Computed values

ScAg2GaS4 [I-4], neutral Sc vacancy, 32-atom cell, from the pure elements; PBEsol; E_form 6.80 eV
GaBiTe2 [R-3m], (10-10) surface, 7.6 Å film; LDA (remark: doubtful: it includes the strain energy of another functional's geometry); surface energy γ 0.50 J/m^2
MgFeRhPt [F-43m], (110) facet, slab thickness = 4.3 Å; r2SCAN; surface energy γ 1.61 J/m^2
Au3Cd5 [C2/c], Zn substituting for Cd (6-fold site), 1 in 20; r2SCAN+SOC; electronic density of states near the Fermi level (within about 0.4 eV) 0.216 states/eV per atom
Ca2In2S5 [P-3m1], sheet, 1-layer; LDA; direction-averaged hole mass mh (harmonic mean) 0.469 m₀
ordered In0.75Al0.25As0.5Sb0.5 [P3m1], (11-20) facet, slab thickness = 6.6 Å; LDA; E_vac − E_VBM 5.16 eV
MgC2, (110) film, about 14 Å thick, with Si for the outermost C; PBEsol; E_vac − E_VBM 5.39 eV
Na5HCl3F [Cm]; vdW-DF2 (remark: doubtful: it includes the strain energy of another functional's geometry); enthalpy of formation -1.96 eV/atom
antifluorite magnesium germanide, (111) facet, slab thickness = 3.7 Å; PBEsol+D3(BJ); conduction band minimum below the vacuum level 2.88 eV
Pb3Se2Te [P-3m1], (11-20) facet, slab thickness = 8.8 Å; PBEsol; E_vac − E_VBM 4.75 eV
Mo6BiSe8 [R-3], P substituting for Se (4-fold site), 1 in 16; PBEsol; energy of substitution 0.63 eV
Ti2Co3Sn2 [R3m], substitutional Pd impurity at the Co site (site 3 of 3), sublattice concentration 1/12; r2SCAN (remark: doubtful: the cells may be in different spin or electronic states, so their differences needn't come from the stated change); energy of substitution -0.31 eV